DFT results

* MgCdHg3O5 (space group P1): HSE06 hybrid DFT (remark: doubtful: it includes the strain energy of another functional's geometry) energy of mixing from MgCd4O5 and MgHg4O5 in the I-4 structure 1.604 meV/atom